Task: estimate the r2SCAN+rVV10 with HSE06 band edges result for P on Se's site in rhombohedral Bi2Se3 [R-3m] (on the 6c site with 3 Bi neighbours at a mean 2.85 Å, with the pure elements as reservoirs) (remark: not checked against measurements).
Answer: formation energy with Fermi level in mid gap 1.54 eV and most stable charge with Fermi level in mid gap -1 e

Task: estimate the r2SCAN with HSE06 band edges result for Br on As's site in CuAu-I GaAlAs2 (an ordered alloy, with the pure elements as reservoirs) (remark: not checked against measurements).
Answer: formation energy with Fermi level in mid gap 1.33 eV and most stable charge with Fermi level in mid gap 2 e

Q: What does r2SCAN+rVV10 with HSE06 band edges give for interstitial Ti in zinc-blende CdTe [F-43m] (with the pure elements as reservoirs) (remark: a lower state may be missing; not checked against measurements)?
A: The formation energy with Fermi level in mid gap is 0.80 eV and the most stable charge with Fermi level in mid gap is 2 e.

Q: What does hybrid DFT (HSE06) give for a B substitutional on Zn in ordered ZnSe0.25S0.75 [P-43m] (chemically ordered alloy, elemental reservoirs (Δμi = 0 for all species)) (remark: not checked against measurements)?
A: The formation energy with Fermi level in mid gap is 2.21 eV, the most stable charge with Fermi level in mid gap is 1 e and the formation energy with Fermi level at valence band top (charge +1) is 0.69 eV.

Task: estimate the r2SCAN+rVV10 with HSE06 band edges result for Nb on the Ga site (Nb_Ga) in GaAlSb2 [#115] (chemically ordered alloy, elemental reservoirs (Δμ_i = 0 for all species)) (remark: not checked against measurements).
Answer: formation energy with Fermi level in mid gap 2.10 eV and most stable charge with Fermi level in mid gap 0.00 e

Task: estimate the hybrid DFT (HSE06) result for interstitial Au in rutile MgF2 [P42/mnm] (with the pure elements as reservoirs) (remark: a lower state may be missing; not checked against measurements).
Answer: formation energy with Fermi level in mid gap 6.14 eV, most stable charge with Fermi level in mid gap 1 e, formation energy with Fermi level at valence band top (charge +1) 1.41 eV and formation energy with Fermi level at valence band top (charge -1) 13.33 eV

Task: estimate the hybrid DFT (HSE06) result for Ag on the Ga site (Ag_Ga) in GaAl3P4 [#215] (chemically ordered alloy, elemental reservoirs (Δμ_i = 0 for all species)) (remark: not checked against measurements).
Answer: formation energy with Fermi level in mid gap 2.92 eV, most stable charge with Fermi level in mid gap -1 e, formation energy with Fermi level at valence band top (charge +1) 3.22 eV, formation energy with Fermi level at valence band top (charge 0) 3.37 eV, formation energy with Fermi level at valence band top (charge -1) 4.08 eV and formation energy with Fermi level at valence band top (charge -2) 5.29 eV

Task: estimate the r2SCAN+rVV10 with HSE06 band edges result for Sn on the As site (Sn_As) in Al4Sb3As [#215] (chemically ordered alloy, elemental reservoirs (Δμ_i = 0 for all species)) (remark: not checked against measurements).
Answer: formation energy with Fermi level in mid gap 1.75 eV and most stable charge with Fermi level in mid gap -1 e

Task: estimate the r2SCAN+rVV10 with HSE06 band edges result for Y on the Mg site (Y_Mg) in Mg3CdTe4 [#215] (chemically ordered alloy, elemental reservoirs (Δμ_i = 0 for all species)) (remark: not checked against measurements).
Answer: formation energy with Fermi level in mid gap -0.70 eV and most stable charge with Fermi level in mid gap 1 e

Task: estimate the rev-vdW-DF2 with HSE06 band edges result for Zr on the Pb site (Zr_Pb) in rock-salt lead(II) selenide [#225] (Δμ_i = 0 for all elements, relative to the elemental phases) (remark: not checked against measurements).
Answer: formation energy with Fermi level in mid gap -2.09 eV and most stable charge with Fermi level in mid gap 2 e

Task: estimate the hybrid DFT (HSE06) result for Sr on the Mg site (Sr_Mg) in MgZn3Se4 [#215] (chemically ordered alloy, elemental reservoirs (Δμ_i = 0 for all species)) (remark: not checked against measurements).
Answer: formation energy with Fermi level in mid gap -0.06 eV, most stable charge with Fermi level in mid gap 0.00 e, formation energy with Fermi level at valence band top (charge +2) -0.10 eV and formation energy with Fermi level at valence band top (charge 0) -0.06 eV

Q: What does rev-vdW-DF2 with HSE06 band edges give for Nb on the Ga site (Nb_Ga) in Ga7AlAs8 [#216] (alloy with ordered site occupancy, 4a crystallographic site with 4 adjacent arsenic atoms, 2.46 Å away on average, μ_i set to the energy per atom of each pure element) (remark: not checked against measurements)?
A: The formation energy with Fermi level in mid gap is 2.10 eV and the most stable charge with Fermi level in mid gap is 0.00 e.

Q: What does hybrid DFT (HSE06) give for interstitial F in Ge4SeS3 [P-1] (an ordered alloy, with the pure elements as reservoirs) (remark: a lower state may be missing; not checked against measurements)?
A: The formation energy with Fermi level in mid gap is -2.22 eV, the most stable charge with Fermi level in mid gap is 1 e, the formation energy with Fermi level at valence band top (charge +1) is -3.04 eV and the formation energy with Fermi level at valence band top (charge -1) is -1.02 eV.

Q: What does r2SCAN with HSE06 band edges give for Ga on the Mg site (Ga_Mg) in MgZnO2 [#26] (chemically ordered alloy, elemental reservoirs (Δμ_i = 0 for all species)) (remark: not checked against measurements)?
A: The formation energy with Fermi level in mid gap is 0.74 eV and the most stable charge with Fermi level in mid gap is 1 e.

Task: estimate the r2SCAN with HSE06 band edges result for Pt on Al's site in InAlP2 [P-4m2] (with the pure elements as reservoirs) (remark: not checked against measurements).
Answer: formation energy with Fermi level in mid gap 2.03 eV and most stable charge with Fermi level in mid gap -1 e

Q: What does r2SCAN with HSE06 band edges give for Ce on the Mg site (Ce_Mg) in magnesium aluminum oxide spinel [#227] (Δμ_i = 0 for all elements, relative to the elemental phases) (remark: not checked against measurements)?
A: The formation energy with Fermi level in mid gap is 0.78 eV and the most stable charge with Fermi level in mid gap is 1 e.

Task: estimate the r2SCAN+rVV10 with HSE06 band edges result for Er on Pb's site in galena (PbS) [Fm-3m] (with the pure elements as reservoirs) (remark: the guest's 4f shell is frozen; not checked against measurements).
Answer: formation energy with Fermi level in mid gap -4.14 eV and most stable charge with Fermi level in mid gap 1 e

Q: What does rev-vdW-DF2 with HSE06 band edges give for an interstitial Cl atom (Cl_i) in MgZn7Se8 [#216] (chemically ordered alloy, elemental reservoirs (Δμ_i = 0 for all species)) (remark: a lower state may be missing; not checked against measurements)?
A: The formation energy with Fermi level in mid gap is 1.11 eV and the most stable charge with Fermi level in mid gap is 1 e.

Task: estimate the hybrid DFT (HSE06) result for Ca on the La site (Ca_La) in bixbyite lanthanum(III) oxide (at the 24d position, 6 × O at ⟨d⟩ = 2.45 Å, all Δμ = 0 relative to the elements) (remark: a hybrid suits this metal reservoir poorly; not checked against measurements).
Answer: formation energy with Fermi level in mid gap 2.50 eV, most stable charge with Fermi level in mid gap -1 e, formation energy with Fermi level at valence band top (charge +2) 2.66 eV, formation energy with Fermi level at valence band top (charge +1) 2.92 eV and formation energy with Fermi level at valence band top (charge -1) 4.97 eV

Q: What does rev-vdW-DF2 with HSE06 band edges give for Cd on the Si site (Cd_Si) in zircon (ZrSiO4) (Δμ_i = 0 for all elements, relative to the elemental phases) (remark: not converged with the cell's size; not checked against measurements)?
A: The formation energy with Fermi level in mid gap is 8.76 eV and the most stable charge with Fermi level in mid gap is -2 e.

Q: What does rev-vdW-DF2 with HSE06 band edges give for Br on the O site (Br_O) in tetragonal perovskite barium titanium oxide (Wyckoff position 1b, coordinated by 2 Ti at an average distance of 2.05 Å, chemical potentials referenced to the elemental phases (Δμ_i = 0)) (remark: the perfect host is probably unstable at 0 K; not checked against measurements)?
A: The formation energy with Fermi level in mid gap is 3.96 eV and the most stable charge with Fermi level in mid gap is 1 e.

Q: What does rev-vdW-DF2 with HSE06 band edges give for Na on the Sr site (Na_Sr) in Aurivillius-phase SBT [#36] (Δμ_i = 0 for all elements, relative to the elemental phases) (remark: not checked against measurements)?
A: The formation energy with Fermi level in mid gap is 3.71 eV and the most stable charge with Fermi level in mid gap is -1 e.

Q: What does r2SCAN with HSE06 band edges give for an interstitial Ar atom (Ar_i) in InAl3P4 [#215] (chemically ordered alloy, elemental reservoirs (Δμ_i = 0 for all species)) (remark: a lower state may be missing; not checked against measurements)?
A: The formation energy with Fermi level in mid gap is 5.12 eV and the most stable charge with Fermi level in mid gap is 0.00 e.

Task: estimate the rev-vdW-DF2 with HSE06 band edges result for an interstitial Au atom (Au_i) in zircon-type hafnium orthosilicate (Δμ_i = 0 for all elements, relative to the elemental phases) (remark: a lower state may be missing; not checked against measurements).
Answer: formation energy with Fermi level in mid gap 7.00 eV and most stable charge with Fermi level in mid gap 1 e